{"formula": "N on O's site in amorphous In-Ga-Zn oxide (In:Ga:Zn = 2:3:1)", "case": "at an O site originally bonded to Ga at 1.91 Å, Zn at 1.95 Å, Zn at 1.98 Å, In at 2.20 Å", "xc": "HSE06 (relaxed in HSE06)", "remark": "a learned potential made the glass; not checked against measurements, and a related check on crystals missed; the RPA puts such levels lower in energy; one site in one model; includes a lasting rearrangement of the glass", "(-1/+1) charge transition level below the CBM [eV]": 1.14}
{"formula": "crystalline InGaZnO₄ (R3m) at a substitutional Ta doping level of 3.1×10²¹/cm³ (Ga-site fraction 25%)", "case": "periodically doped crystal, Ga and Zn segregated by layer, neutral dopants, cell held at the pristine r2SCAN size and shape, no spin-orbit interaction", "xc": "r2SCAN", "remark": "not checked against measurements; dopant states pin the Fermi level, so the carrier count is an estimate", "mean energy of the second-lowest minority-spin Ta d level in the conduction band (above the valence band edge) [eV]": 4.90, "bottom of the second-lowest minority-spin Ta d level in the conduction band (above the valence band edge) [eV]": 4.60, "top of the second-lowest minority-spin Ta d level in the conduction band (above the valence band edge) [eV]": 5.35, "filling of the second-lowest minority-spin Ta d level in the conduction band [%]": 0.0, "share on Ta of the second-lowest minority-spin Ta d level in the conduction band [%]": 62}
{"formula": "a C vacancy near the interface of SiO2 on the polar faces of 4H-SiC", "case": "1.3 Å into the 4H-SiC from interface 1, the Si face, (0001), of 4H-SiC against SiO2, at a site bonded to 4 Si", "xc": "HSE06", "remark": "one site in one model; shallow levels aren't counted; the defect moves or rebonds away from this site; includes a wider rearrangement of the stack", "equilibrium charge state for EF = E_VBM of 4H-SiC [e]": 2, "q(EF = EC), 4H-SiC [e]": -2}
{"formula": "clean Si(100)-p(2×2) with buckled dimers", "case": "surface Si atom (bonded to 3 Si, and to C of the adsorbate; 0.3 Å below the adsorbate-free surface's top heavy atom) beside reacted BMe3 (split into C2H6B (on Si) and CH3 (on Si)), 0.85 nm⁻² coverage", "xc": "r2SCAN ΔSCF on r2SCAN+rVV10 geometries", "remark": "its lab check passed, but had no case like this; other products may be lower", "Si 2p3/2 BE (vs. E_vac of the adsorbate-free surface, one-point calibration to experiment) [eV]": 104.35, "ΔEB(Si 2p3/2) relative to the substrate line [eV]": 0.11, "ΔBE_initial(Si 2p3/2) vs. substrate peak [eV]": -0.11, "final-state contribution to the Si 2p3/2 core-level shift relative to the substrate peak [eV]": 0.22}
{"formula": "pristine C54 TiSi₂(001)", "case": "surface Ti atom (bonded to 8 Si, and to Cl of the adsorbate; 0.1 Å above the adsorbate-free surface's top heavy atom) beside reacted SiMe3Cl (split into C3H9Si (on Si and Ti) and Cl (on Ti)), 0.64 nm⁻² coverage", "xc": "RPBE ΔSCF on r2SCAN+rVV10 geometries", "remark": "its lab check passed, but had no case like this; the thin slab distorts; the surface is metastable, as it has a lower form; other products may be lower", "ΔEB(Ti 2p3/2) relative to the substrate line [eV]": 0.87}
{"formula": "freestanding Hf₀.₅Zr₀.₅O₂ membrane with (001) faces and 6 cation layers, derived from the polar oIII polymorph (Pca2_1)", "case": "polar axis c, Hf and Zr in alternate planes, at +3% biaxial strain, with 1 × (OH⁻ added on the positive face and H⁺ added on the negative face) per 28 Å² cell", "xc": "r2SCAN+rVV10", "remark": "not checked against measurements", "cation interlayer distance d_1,2, counted from the positive polar face [Å]": 2.349, "cation interlayer distance d_2,3, counted from the positive polar face [Å]": 2.454, "cation interlayer distance d_3,4, counted from the positive polar face [Å]": 2.457, "cation interlayer distance d_4,5, counted from the positive polar face [Å]": 2.534, "cation interlayer distance d_5,6, counted from the positive polar face [Å]": 2.424}
{"formula": "amorphous oxide with a metal composition of In:Ga:Zn = 1:4:1", "case": "Ga atom (bonded to 4 O; 2.54 Å from the defect) at interstitial H (charge +1; as a hydroxyl; nearest metals Ga at 2.3 Å, Zn at 2.5 Å, Ga at 2.5 Å, Ga at 2.5 Å and Zn at 2.8 Å)", "xc": "LAK on r2SCAN geometries", "remark": "such values missed their lab check; a learned potential made the glass", "⁷¹Ga C_Q [MHz]": 16.2}
{"formula": "Ge(100)-(2×1), with one H on each dimer atom", "case": "reaction Ge-H* + HfCl4 → Ge-Cl* + HfHCl3 (ligand's swap with surface hydrogen), 1.28 nm² cell", "xc": "rev-vdW-DF2//r2SCAN+rVV10", "remark": "not checked against measurements", "adsorption energy of the reactant before it reacts (negative values mean binding) [eV]": -0.46, "ΔE_rxn from the separated reactants to the separated products [eV]": 1.23, "energy of the adsorbed products relative to the separated reactants, before desorption [eV]": 0.55, "ΔE_des of the gaseous product [eV]": 0.68}
{"formula": "beta-Ga₂O₃", "sg": "C2/m", "case": "C_O, 4i Wyckoff site, 3 Ga neighbours, mean distance 1.87 Å", "xc": "DD-RSH-CAM", "remark": "the host's gap may be too wide", "(+2/+4) charge transition level above the VBM [eV]": 3.13, "(+2/+4) charge transition level below the CBM [eV]": 2.62, "(0/+2) charge transition level above the VBM [eV]": 3.19, "(0/+2) charge transition level below the CBM [eV]": 2.56, "(-1/0) charge transition level above the VBM [eV]": 4.77, "(-1/0) charge transition level below the CBM [eV]": 0.98}
{"formula": "amorphous In-Zn oxide (In:Zn = 1:1)", "case": "O atom (bonded to 2 In and 1 Zn; 2.01 Å from the defect) at an O vacancy (charge +2; the missing O was bonded to 3 In; nearest metals In at 1.9 Å, In at 2.1 Å, In at 2.6 Å, Zn at 2.9 Å and Zn at 3.3 Å)", "xc": "HSE06 on r2SCAN geometries", "remark": "such values missed their lab check; a learned potential made the glass", "¹⁷O quadrupolar coupling constant C_Q [MHz]": 6.53}
{"formula": "Σ27 (552)[1-10] symmetric tilt grain boundary in fcc Cu", "xc": "r2SCAN", "remark": "not checked against measurements", "separation work [J/m²]": 2.66}
{"formula": "CO adsorbed on amorphous Si₃N₄ (NH₂: 4.3 nm⁻², NH: 4.3 nm⁻²)", "case": "coverage 0.86 × 10¹⁴ cm⁻², molecular state", "xc": "r2SCAN+rVV10", "remark": "not checked against measurements; one small patch, and a learned potential made the glass; the surface is metastable, as it has a lower form; at best metastable, as a reacted form is lower in r2SCAN+rVV10", "E_slab+ads − E_slab − E_ads,free [eV]": -0.25}